DFT results

amorphous SiO2 presenting 1.4 free OH per nm², ligand transfer O* + CF4 → O-CF3* + F*, which hands F to a top Si atom (originally bonded to 4 O), 1.45 nm^2 surface supercell / r2SCAN+rVV10 (remark: one patch of a glass that a learned potential made; the site is in a strained three-membered ring; the surface is metastable, as it has a lower form) / length of the F–Si bond formed in the reaction, in the product geometry: 1.58 Å / length of the C–O bond formed in the reaction, in the product geometry: 1.32 Å